| crystal | symmetry | case | theory | remark | sum of O atomic spin populations [electrons] | sum of Ti atomic spin populations [electrons] | sum of Zr atomic spin populations [electrons] |
|---|---|---|---|---|---|---|---|
| monoclinic ZrO2 | P21/c | Ti on Zr's site, charge +2, spin 1, about C1 symmetry | DD-PBE0 on HSE06 geometries | a lower, rearranged state exists | 2.11 | -0.06 | -0.05 |